Calculated properties

[HSE06 ΔSCF on r²SCAN+rVV10 geometries] HfO2(-111) (monoclinic, fluorinated, F coverage 18.3 nm⁻²), surface F atom (bonded to Hf; 0.5 Å below the adsorbate-free surface's top heavy atom) beside intact adsorbed HF, adsorption density 0.76 nm⁻² (remark: its lab check passed, but had no case like this; the surface is metastable, as it has a lower form; a bond of the surface opens): F 1s BE (vs. E_vac of the adsorbate-free surface, one-point calibration to experiment) = 691.18 eV